Calculated properties

Formula, Case, Method, Remark, Result
an isolated pair of neutral H and Ni atoms, "lowest electronic state found, spin-unrestricted", scalar-relativistic r2SCAN, -, net number of unpaired spins (0.05 Å apart) 1; net number of unpaired spins (0.07 Å apart) 1; net number of unpaired spins (0.1 Å apart) 1; net number of unpaired spins (0.125 Å apart) 1; net number of unpaired spins (0.15 Å apart) 1; net number of unpaired spins (0.2 Å apart) 1
indium phosphide (InP), "hydrogen-boron pair (Hᵢ–B_In), ground-state configuration in each charge state", HSE, -, "lowest principal value of the elastic dipole (positive if it expands the crystal) (charge -1, Fermi level at the valence band top) -14.6 eV; middle principal value of the elastic dipole (positive if it expands the crystal) (charge -1, Fermi level at the valence band top) -14.6 eV; highest principal value of the elastic dipole (positive if it expands the crystal) (charge -1, Fermi level at the valence band top) -3.8 eV"
CHCHCHCHC(ads) → CHCHCHC(ads) + CH(ads) on mixed-terminated (N/Ti) TiN(100), -, r2SCAN+rVV10//rev-vdW-DF2, the same calculation in rev-vdW-DF2 missed its lab check, activation barrier from the adsorbed reactant 1.16 eV
an isolated pair of neutral Sc and Ru atoms, "lowest electronic state found, relative to the separate atoms", scalar-relativistic r2SCAN, not checked against measurements, interaction energy (0.25 Å apart) 9598.6 eV; interaction energy (0.3 Å apart) 6399.4 eV; interaction energy (0.35 Å apart) 4310.0 eV; interaction energy (0.4 Å apart) 2996.3 eV; interaction energy (0.45 Å apart) 2155.2 eV; interaction energy (0.5 Å apart) 1586.9 eV